Formula; Case; Theory; Remark; Chemical shift ΔE_b of the oxygen 1s binding energy relative to oxygen bonded to molybdenum in MoO2Cl2 vapour [eV]
am-InGaZnO4 with a surface OH concentration of 6.9 per nm²; "O atom (in MoO2; bonded to Mo; accepting an H bond from O; one of 2 alike) of the adsorbed product of the step O-H* + O-MoO2Cl* → (O)2MoO2* + HCl (earlier: MoO2Cl2 binds at O-H and loses Cl as HCl), adsorption density 0.86 nm⁻²"; PBEsol ΔSCF on r²SCAN+rVV10 geometries; "not checked against measurements; one small patch, and a learned potential made the glass; the surface is metastable, as it has a lower form; the product may have lower forms"; -3.12